DFT results

Task: estimate the r2SCAN shifted to the HSE06 gap result for PbMgO3 in R3c.
Answer: refractive index at long wavelengths 2.23, electronic permittivity 4.99, refractive index at 589 nm 2.47, birefringence at long wavelengths 0.103, birefringence at 589 nm 0.154 and onset of direct absorption at 1 per μm 2.21 eV

Q: What does r2SCAN+rVV10 shifted to the HSE06 gap give for Cs4HBrCl2 in P2/m?
A: The refractive index at long wavelengths is 1.60, the electronic permittivity is 2.57, the refractive index at 589 nm is 1.63, the birefringence at long wavelengths is 0.002, the birefringence at 589 nm is 0.002 and the Abbe number is 32.

Q: What does r2SCAN shifted to the HSE06 gap with spin–orbit coupling give for tetragonal Li₂BeI₄ in I-42m, No. 121?
A: The refractive index at long wavelengths is 1.89, the electronic permittivity is 3.56, the refractive index at 589 nm is 1.93, the birefringence at long wavelengths is 0.003, the birefringence at 589 nm is 0.002 and the Abbe number is 27.

Task: estimate the r2SCAN+rVV10 shifted to the HSE06 gap result for monoclinic Rb₄AuHCl₂ in P2/m, No. 10.
Answer: refractive index at long wavelengths 1.71, electronic permittivity 2.92, refractive index at 589 nm 1.77, birefringence at long wavelengths 0.020, birefringence at 589 nm 0.032 and Abbe number 16

Task: estimate the r2SCAN+rVV10 shifted to the HSE06 gap result for monoclinic AuScSnTe₃ in P2₁/m, No. 11.
Answer: refractive index at long wavelengths 4.18, electronic permittivity 17.4, refractive index at 589 nm 5.38, birefringence at long wavelengths 0.480, birefringence at 589 nm 0.928 and onset of direct absorption at 1 per μm 0.87 eV

Task: estimate the r2SCAN shifted to the HSE06 gap result for orthorhombic YClF₂ in Cmcm, No. 63.
Answer: refractive index at long wavelengths 1.73, electronic permittivity 2.98, refractive index at 589 nm 1.75, birefringence at long wavelengths 0.102, birefringence at 589 nm 0.111 and Abbe number 56

Task: estimate the r2SCAN shifted to the HSE06 gap result for monoclinic AgBi(CO₃)₂ in C2/c, No. 15.
Answer: refractive index at long wavelengths 1.87, electronic permittivity 3.50, refractive index at 589 nm 1.91, birefringence at long wavelengths 0.158, birefringence at 589 nm 0.172 and Abbe number 35

Q: What does r2SCAN+rVV10 shifted to the HSE06 gap give for triclinic C₃₁H₂₆N₂O₄S₂ in P1, No. 1?
A: The refractive index at long wavelengths is 1.97, the electronic permittivity is 3.90, the birefringence at long wavelengths is 0.370, the birefringence at 589 nm is 1.476, the onset of direct absorption at 1 per μm is 1.71 eV and the calculated onset above band gap is 0.01 eV.

Q: What does r2SCAN+U+rVV10 shifted to the HSE06 gap give for RbFeCl4 in Pnma?
A: The refractive index at long wavelengths is 1.73, the electronic permittivity is 2.98, the refractive index at 589 nm is 1.78, the birefringence at long wavelengths is 0.015, the birefringence at 589 nm is 0.016 and the Abbe number is 17.

Q: What does r2SCAN+rVV10 shifted to the HSE06 gap give for cubic Ba₂YTaS₆ in Fm-3m, No. 225?
A: The refractive index at long wavelengths is 2.82, the electronic permittivity is 7.96, the refractive index at 589 nm is 3.67, the onset of direct absorption at 1 per μm is 1.71 eV, the calculated onset above band gap is 0.44 eV and the onset of direct absorption at 10 per μm is 2.00 eV.

Task: estimate the r2SCAN shifted to the HSE06 gap result for Na2PdTeO6 in P-31c.
Answer: refractive index at long wavelengths 2.09, electronic permittivity 4.36, refractive index at 589 nm 2.18, birefringence at long wavelengths 0.220, birefringence at 589 nm 0.268 and Abbe number 14

Task: estimate the r2SCAN shifted to the HSE06 gap result for rhombohedral Li₃Sc₃SiS₈ in R-3m, No. 166.
Answer: refractive index at long wavelengths 2.48, electronic permittivity 6.16, refractive index at 589 nm 2.64, birefringence at long wavelengths 0.213, birefringence at 589 nm 0.285 and onset of direct absorption at 1 per μm 2.78 eV

Q: What does r2SCAN shifted to the HSE06 gap give for hexagonal Be₃N₂?
A: The refractive index at long wavelengths is 2.06, the electronic permittivity is 4.25, the refractive index at 589 nm is 2.09, the birefringence at long wavelengths is 0.153, the birefringence at 589 nm is 0.168 and the Abbe number is 52.

As measured, Bi2Te3 (R-3m) has a refractive index of 9 (at 15000 nm) and an electronic permittivity of 85 (in the basal plane).
Task: estimate the r2SCAN+rVV10 shifted to the HSE06 gap result for rhombohedral Bi₂Te₃ in R-3c, No. 167.
Answer: refractive index at long wavelengths 4.60, electronic permittivity 21.1, refractive index at 589 nm 5.12, birefringence at long wavelengths 0.080, birefringence at 589 nm 0.086 and onset of direct absorption at 1 per μm 1.15 eV

Q: What does r2SCAN+U shifted to the HSE06 gap give for BiMg30NiO32 in Pmmm?
A: The refractive index at long wavelengths is 1.77, the electronic permittivity is 3.12, the refractive index at 589 nm is 1.80, the birefringence at long wavelengths is 0.005, the birefringence at 589 nm is 0.007 and the onset of direct absorption at 1 per μm is 4.86 eV.

Task: estimate the r2SCAN shifted to the HSE06 gap result for tetragonal Pb₂B₂S₅ in P4₁2₁2, No. 92.
Answer: refractive index at long wavelengths 2.77, electronic permittivity 7.68, refractive index at 589 nm 3.03, birefringence at long wavelengths 0.071, birefringence at 589 nm 0.099 and onset of direct absorption at 1 per μm 2.64 eV

Task: estimate the r2SCAN+rVV10 shifted to the HSE06 gap result for triclinic C₉H₁₈Cl₄N₃O₂P₃ in P-1, No. 2.
Answer: refractive index at long wavelengths 1.65, electronic permittivity 2.71, refractive index at 589 nm 1.66, birefringence at long wavelengths 0.022, birefringence at 589 nm 0.023 and Abbe number 57

In experiments on Ca4O(PO4)2 (P21), the refractive index is 1.651 (at 589 nm, middle principal value).
Task: estimate the r2SCAN shifted to the HSE06 gap result for Ca4O(PO4)2 in P21.
Answer: refractive index at long wavelengths 1.67, electronic permittivity 2.78, refractive index at 589 nm 1.68, birefringence at long wavelengths 0.008, birefringence at 589 nm 0.008 and Abbe number 65

Task: estimate the r2SCAN shifted to the HSE06 gap result for trigonal Rb₃NaZn₂F₈ in P-3m1, No. 164.
Answer: refractive index at long wavelengths 1.42, electronic permittivity 2.01, refractive index at 589 nm 1.42, birefringence at long wavelengths 0.016, birefringence at 589 nm 0.017 and Abbe number 92

Task: estimate the r2SCAN+rVV10 shifted to the HSE06 gap result for orthorhombic CsTb₂Ag₃Te₅ in Cmcm, No. 63.
Answer: refractive index at long wavelengths 2.89, electronic permittivity 8.37, refractive index at 589 nm 3.56, birefringence at long wavelengths 0.162, birefringence at 589 nm 0.219 and onset of direct absorption at 1 per μm 2.08 eV

Q: What does r2SCAN+U+rVV10 shifted to the HSE06 gap give for monoclinic C₆H₈FeKN₃O₁₀ in P2/c, No. 13?
A: The refractive index at long wavelengths is 1.80, the electronic permittivity is 3.23, the refractive index at 589 nm is 1.21, the birefringence at long wavelengths is 0.600, the birefringence at 589 nm is 1.279 and the onset of direct absorption at 1 per μm is 1.57 eV.

Task: estimate the r2SCAN shifted to the HSE06 gap result for tetragonal Ho₂Be₂SiO₇ in P-42₁m, No. 113.
Answer: refractive index at long wavelengths 1.79, electronic permittivity 3.22, refractive index at 589 nm 1.81, birefringence at long wavelengths 0.030, birefringence at 589 nm 0.032 and Abbe number 67

Q: What does r2SCAN+rVV10 shifted to the HSE06 gap give for monoclinic GdSbBr₆ in C2, No. 5?
A: The refractive index at long wavelengths is 2.07, the electronic permittivity is 4.28, the refractive index at 589 nm is 2.15, the birefringence at long wavelengths is 0.056, the birefringence at 589 nm is 0.066 and the Abbe number is 17.

Q: What does r2SCAN shifted to the HSE06 gap give for monoclinic KLiPbF₄ in P2₁/m, No. 11?
A: The refractive index at long wavelengths is 1.59, the electronic permittivity is 2.54, the refractive index at 589 nm is 1.61, the birefringence at long wavelengths is 0.027, the birefringence at 589 nm is 0.028 and the Abbe number is 39.

Q: What does r2SCAN+rVV10 shifted to the HSE06 gap give for rhombohedral NdH₂I in R-3m, No. 166?
A: The refractive index at long wavelengths is 2.39, the electronic permittivity is 5.72, the refractive index at 589 nm is 2.58, the birefringence at long wavelengths is 0.084, the birefringence at 589 nm is 0.176 and the onset of direct absorption at 1 per μm is 2.66 eV.

Q: What does r2SCAN+rVV10 shifted to the HSE06 gap give for cubic perovskite BaZrS₃?
A: The refractive index at long wavelengths is 2.84, the electronic permittivity is 8.07, the refractive index at 589 nm is 3.49, the onset of direct absorption at 1 per μm is 1.67 eV, the calculated onset above band gap is 0.46 eV and the onset of direct absorption at 10 per μm is 2.08 eV.

Task: estimate the r2SCAN+rVV10 shifted to the HSE06 gap result for monoclinic Pt₂SnS₆ in C2/m, No. 12.
Answer: refractive index at long wavelengths 3.14, electronic permittivity 9.85, refractive index at 589 nm 3.71, birefringence at long wavelengths 0.462, birefringence at 589 nm 0.662 and onset of direct absorption at 1 per μm 2.26 eV

Q: What does r2SCAN shifted to the HSE06 gap give for monoclinic NaRaBO₃ in C2/m, No. 12?
A: The refractive index at long wavelengths is 1.72, the electronic permittivity is 2.97, the refractive index at 589 nm is 1.74, the birefringence at long wavelengths is 0.030, the birefringence at 589 nm is 0.031 and the Abbe number is 58.

Q: What does r2SCAN+rVV10 shifted to the HSE06 gap give for C6H20I4N2O2Pb in P21/c?
A: The refractive index at long wavelengths is 2.01, the electronic permittivity is 4.03, the refractive index at 589 nm is 2.16, the birefringence at long wavelengths is 0.046, the birefringence at 589 nm is 0.123 and the onset of direct absorption at 1 per μm is 2.59 eV.

Task: estimate the r2SCAN+rVV10 shifted to the HSE06 gap result for monoclinic C₁₃H₂₂O in P2₁, No. 4.
Answer: refractive index at long wavelengths 1.60, electronic permittivity 2.55, refractive index at 589 nm 1.61, birefringence at long wavelengths 0.048, birefringence at 589 nm 0.051 and Abbe number 67

Q: What does r2SCAN shifted to the HSE06 gap with spin–orbit coupling give for orthorhombic CsBiCdTe₃ in Cmcm, No. 63?
A: The refractive index at long wavelengths is 3.44, the electronic permittivity is 11.8, the refractive index at 589 nm is 3.49, the birefringence at long wavelengths is 0.786, the birefringence at 589 nm is 1.157 and the onset of direct absorption at 1 per μm is 1.05 eV.

Q: What does r2SCAN+U shifted to the HSE06 gap give for cubic Ra₂CeUO₆ in Fm-3m, No. 225?
A: The refractive index at long wavelengths is 1.97, the electronic permittivity is 3.90, the refractive index at 589 nm is 2.01, the onset of direct absorption at 1 per μm is 3.24 eV, the calculated onset above band gap is 0.58 eV and the onset of direct absorption at 10 per μm is 6.31 eV.